Calculated properties

Task: estimate the Boltzmann equation in r2SCAN+rVV10 result for TiGeO4 in Cmmm (temperature: 300).
Answer: κl,avg (300 K, phonon BTE, r2SCAN) 22.19 W/m-K, lattice thermal conductivity along the least conductive direction at room temperature (dispersion-corrected r2SCAN) 16.1 W/m-K, κL anisotropy (max/min) at room temperature from the r²SCAN phonon BTE 1.95, mean fractional phonon linewidth at room temperature from r²SCAN Boltzmann transport calculations 2.10 % and r2SCAN BTE coherent share of κ_lat at room temperature 2.00 %